{"compound": "Mo at the Σ = 5 (210)[001] symmetric tilt grain boundary in bcc W", "system": "substituting for W, 1.11 solute atoms per nm²", "method": "r²SCAN", "minimum Mo-W distance [Å]": 2.50, "net Bader charge of the Mo solute atom [e]": 0.07, "segregation-induced normal expansion of the grain boundary, relative to the undecorated boundary [Å]": 0.00}